{"compound": "Ba3AlSb2SO8", "space_group": "Cm, #8", "system": "middle dopant–dopant configuration", "method": "r²SCAN", "electronic DOS in a window of about ±0.4 eV centered on the Fermi energy [states/eV per atom]": 0.090}